Within r2SCAN, a palladium substitutional on silicon (Pd<sub>Si</sub>) in low quartz (silica) (global-minimum configuration found for each charge state) (remark: not checked against measurements) is found to have a relaxation volume ΔV<sub>rel</sub> of the +1 charge state, Fermi energy at the valence band edge of -0.2 Å^3 and a relaxation volume (charge state +1, electron reservoir at the CBM) of 14.8 Å^3.
Within rev-vdW-DF2, the band of the O-H stretch of hydrogen-bonded OH bonded to two Al (the higher in wavenumber of 2 such; 2 modes per cell) at the reacting site after the step O-H* + O-MoF5* → (O)2MoF4* + HF (earlier: MoF6 binds at O-H and loses F as HF) on hydroxylated α-Al2O3(0001), with 15.3 bridging OH per nm² (1.4 nm² cell) (remark: not checked against measurements; the product may have lower forms) is found to have an infrared intensity per cell for polarization perpendicular to the surface of 55 km/mol.
Within LAK on r²SCAN geometries, an In atom (bonded to 7 O; 3.69 Å from the defect) at an O vacancy holding one H (charge +1; as H on metal; the missing O was bonded to 2 In and 2 Zn; nearest metals Zn at 1.8 Å, Zn at 1.9 Å, In at 2.0 Å, In at 2.6 Å and In at 3.7 Å) in amorphous 4:2:3 indium-gallium-zinc oxide (remark: such values missed their lab check, which had only other elements; a learned potential made the glass) is found to have a quadrupole coupling constant C_Q of ¹¹⁵In of -140 MHz.
V on Ni's site at the antiphase boundary on (110) in NiAl in Pm-3m (with a shift of 1/2[1-11], after sliding sideways from the ideal structure) was studied in r2SCAN (remark: not checked against measurements), where its segregation energy at the site closest to the fault plane (negative = bound) equals -0.093 eV.
A C atom (bonded to 3 H and C; one of 2 alike) of intact adsorbed 3-hexyne on Ru(0001), with a quarter layer of O in hcp hollows (2×2) (coverage 0.99 per nm²) was studied in r²SCAN+rVV10, where its min. C-H bond distance equals 1.09 Å, its largest bonded C–H distance equals 1.12 Å, its bonded C–C distance equals 1.52 Å and its height along the surface normal, measured from the adsorbate-free slab's topmost heavy atom equals 1.6 Å.
A carbon substitutional on oxygen (C<sub>O</sub>) in β-gallium(III) oxide in C2/m, #12 (charge +3, spin 1/2, on the O site with 3 Ga at a mean 1.91 Å, about C1 symmetry, nucleus: Ga with 4 O at 1.79 to 1.94 Å, 2.67 Å from the atom with the most spin) was studied in HSE06 (remark: this charge is never the stable one; the isotropic part lacks core polarization), where its isotropic hyperfine parameter a(⁶⁹Ga) equals 76.3 MHz and its ⁶⁹Ga anisotropic hyperfine parameter b (A∥ = a + 2b) equals 4.73 MHz.
The reaction MoCl4* + H2 → MoHCl3* + HCl on β-Si3N4(0001) with 6.0 OH and 6.0 NH per nm², carrying the product of O-H* + MoCl5 → O-MoCl4* + HCl (1.50 nm² cell, gas at 10 Pa) was studied in transition-state theory on r²SCAN+rVV10 (remark: not checked against measurements; the precursor's own reaction is doubtful; the slab has a lower form), where its log₁₀ of the net reaction rate per surface site (s⁻¹) at 150 °C, side reactions ignored equals -9.6, its log₁₀ of the net reaction rate per surface site (s⁻¹) at 250 °C, side reactions ignored equals -7.4, its log₁₀ of the net reaction rate per surface site (s⁻¹) at 350 °C, side reactions ignored equals -5.9 and its log₁₀ of the net reaction rate per surface site (s⁻¹) at 450 °C, side reactions ignored equals -4.8.
An Al atom (bonded to 3 C, and to N of the surface) of intact adsorbed AlEt3 on clean (100) surface of TiN (adsorbed at a surface density of 0.86 × 10¹⁴ per cm²) was studied in r²SCAN ΔSCF on r²SCAN+rVV10 geometries (remark: not checked against measurements), where its initial-state part of the Al 2p3/2 shift (relative to Al bonded to 3 C in gaseous AlEt3, after adding the adsorbate-free surface's work function) equals -0.52 eV.